DFT results

ordered Au3Sn0.5Ge0.5 (#25) by PET-OMAD-S (machine-learned potential) -> bulk modulus 126 GPa